First-principles data

- gaseous SbPhCl2, name: dichloro(phenyl)antimony: G0W0@ωB97X-D3(BJ)//ωB97X-D3(BJ) (remark: not checked against measurements) binding energy of the occupied level numbered 14 from the HOMO, degenerate sets counted once 18.2 eV, binding energy of the occupied level numbered 15 from the HOMO, degenerate sets counted once 19.9 eV, binding energy of the occupied level numbered 16 from the HOMO, degenerate sets counted once 23.8 eV, binding energy of the occupied level numbered 17 from the HOMO, degenerate sets counted once 24.5 eV, binding energy of the occupied level numbered 18 from the HOMO, degenerate sets counted once 25.2 eV, binding energy of the occupied level numbered 19 from the HOMO, degenerate sets counted once 26.7 eV